Computed values

DFT (PBEsol) gives Pd3PtAl3Ge [R3] ((0001)-plane biaxial strain: -0.8%) a calculated band gap of 0.00 eV.